CrNbSe$_{5}$ (space group P2$_{1}$/m, #11)
functional: r²SCAN+rVV10
mean Bader basin volume (Cr): 10.4 Å³
mean Bader basin volume (Nb): 12.9 Å³
mean Bader basin volume (Se): 25.6 Å³